Simulation summary

Crystal & Symmetry & Functional & Formation enthalpy [eV per atom] \\
\hline
monoclinic NiCuAg$_2$F$_6$ & P2$_1$/c, #14 & r²SCAN+U & -1.7 \\